First-principles data

orthorhombic GaIrSc (Pnma), (001) slab, 3.7 Å thick by DFT-PBEsol → density of states within about 0.2 eV of the Fermi energy 0.469 states/eV per atom
triclinic Au₆Cu₃Ga₂ (P1̄), (100) slab, 9.1 Å thick by DFT-PBEsol (remark: doubtful) → density of states within about 0.2 eV of the Fermi energy 0.356 states/eV per atom
monoclinic C₅Ta₄W (C2/m), (100) slab, 18.0 Å thick by DFT-PBEsol → density of states within about 0.2 eV of the Fermi energy 0.387 states/eV per atom
tetragonal CoGa₄Rh₃ (P4/mmm), (110) slab, 4.2 Å thick by DFT-PBEsol → density of states within about 0.2 eV of the Fermi energy 0.910 states/eV per atom, spin polarisation in the vicinity of the Fermi level -34.04 %, maximum spin magnetic moment on a single atom 1.127 μ_B
cubic AuCuInY (F4̄3m), (110) slab, 7.1 Å thick by rMS-RPBEl → density of states within about 0.2 eV of the Fermi energy 0.551 states/eV per atom
tetragonal Ga₃RhSr (I4mm), (100) slab, 6.5 Å thick by DFT-PBEsol → density of states within about 0.2 eV of the Fermi energy 0.659 states/eV per atom
C₅Ti₆, slab model of the (110) surface, about 9 Å thick, with niobium in place of the outermost titanium by DFT-HSE06 → density of states within about 0.2 eV of the Fermi energy 0.301 states/eV per atom, spin polarisation in the vicinity of the Fermi level 11.07 %, maximum spin magnetic moment on a single atom 0.184 μ_B
hexagonal Ir₃Nb (P6₃/mmc) by DFT-HSE06 → density of states within about 0.2 eV of the Fermi energy 0.280 states/eV per atom
tetragonal Ag₄Au₄Pt (I4/mmm), (001) slab, 8.2 Å thick by HSEsol (remark: doubtful: the k-mesh, or the interpolation on it, may be too coarse) → density of states within about 0.2 eV of the Fermi energy 0.243 states/eV per atom
GdPdSb (P63mc) by DFT-r2SCAN → density of states within about 0.2 eV of the Fermi energy 0.114 states/eV per atom, spin polarisation in the vicinity of the Fermi level 58.38 %, maximum spin magnetic moment on a single atom 7.086 μ_B
orthorhombic CoTa₅ (Cmmm), (100) slab, 9.1 Å thick by HSE12 → density of states within about 0.2 eV of the Fermi energy 0.560 states/eV per atom
CaYPt2 (Amm2), (010) surface, 9.6 Å film by DFT-r2SCAN → density of states within about 0.2 eV of the Fermi energy 0.528 states/eV per atom